Simulation summary

We ran the RPA on formation and cohesion (on r²SCAN's orbitals) on Co3Ni [Pm-3m, #221] (remark: from ferromagnetic hcp Co) and found that its formation energy by the RPA is -0.015 eV per atom.